DFT-PBEsol gives Ag₂Se₂Sr (space group P-3m1) a lowest optical phonon at the zone centre (negative if imaginary) of 50.04 cm⁻¹.
DFT (r2SCAN) gives AlNi₂Pd (space group P4/mmm) (-0.5% uniaxial deformation along [001]) (remark: without LO-TO splitting) a top optical phonon of 307 cm⁻¹.
DFT-PBEsol predicts that BiLa₂O₂PPd₂ (space group P4mm) (under 5 GPa) has a volume of 18.0 Å³ per atom.
DFT (r2SCAN) predicts that As₂Cl₉Cs₃ (space group P-3m1) has a lowest optical phonon at the zone centre (negative if imaginary) of 43.15 cm⁻¹, a mean lattice thermal conductivity at 300 K of 0.405 W/(m K), a lattice thermal conductivity across the c axis at 300 K of 0.417 W/(m K), a lattice thermal conductivity along the c axis at 300 K of 0.382 W/(m K) and a mean lattice thermal conductivity at 300 K with a single isotope of each element of 0.405 W/(m K).
r2SCAN+D3(BJ) predicts that MgCd2HgO4 (space group Cmmm) (remark: doubtful: it includes the strain energy of another functional's geometry) has an energy of mixing from MgCd3O4 and MgHg3O4 in the Cmmm structure of -9.551 meV/atom.
hybrid DFT (HSE06) predicts that Bi₃In₆SeTe₂ (space group C2/m) has a volume of 29.4 Å³ per atom.
PET-OMat-S (machine-learned potential) gives AsB₄P₃ (space group P-43m) a shear modulus (Hill average) of 140.1 GPa, a Young's modulus (Hill average) of 316.2 GPa, a highest zone-centre vibration of the computed cell of 778.4 cm⁻¹, an energy of mixing from BP and BAs in the F-43m structure of 13.96 meV/atom, a Poisson's ratio (Hill average) of 0.128 and a Vickers hardness (empirical estimate) of 21.16 GPa.
GW (G0W0@HSE06) gives MgZn3Se2Te2 (space group P3m1) a calculated smallest direct gap of 1.946 eV.
DFT-PBEsol predicts that Ba₂OP₂Sr₂ (space group I4/mmm) (under biaxial strain of -1% in the (001) plane) has a lowest optical phonon at the zone centre (negative if imaginary) of 50.98 cm⁻¹.
hybrid DFT (HSE06) gives CN₂TiV₂ (space group P-3m1) a bulk modulus of 319 GPa.
DFT-PBEsol predicts that Mg2SnSiN4 (space group I-4) (remark: without LO-TO splitting) has a top optical phonon of 768 cm⁻¹.
hybrid DFT (HSE06) gives cubic antiperovskite Mg₃NSb a volume of 16.3 Å³ per atom.